Simulation summary

Task: estimate the r²SCAN+rVV10 result for HNMe2 adsorbed on fluorinated monoclinic ZrO2(-111), with 18.0 F per nm² (coverage 0.75 per nm², intact) (remark: the surface is metastable, as it has a lower form; a bond of the surface opens).
Answer: minimum N-Zr distance between adsorbate N and surface Zr 2.50 Å, largest change in C–N bond distance upon adsorption 0.032 Å and largest change in C–H bond distance upon adsorption -0.010 Å